[GGA-PBEsol] NbTaAg2O6 (R3), +3% (0001) biaxial strain, out-of-plane dimension fixed: mean distance to the nearest neighbour = 2.030 Å, shortest distance from Ag to its first shell of neighbours = 2.489 Å, longest distance from Ag to its first shell of neighbours = 2.507 Å
[r²SCAN] TaHfSe4, ultrathin sheet: lowest optical phonon at the zone centre (negative if imaginary) = 65.70 cm⁻¹
[MACE-MPA-0 (machine-learned potential)] PdCo (P3m1), uniaxially strained by +0.75% along [1-100]: volume = 13.5 Å³ per atom
[GGA-PBE] VTa3S10 (P4mm), under an applied pressure of 2 GPa: density of states within about 0.4 eV of the Fermi level = 0.480 states/eV per atom, spin polarisation near the Fermi level = 13.39 %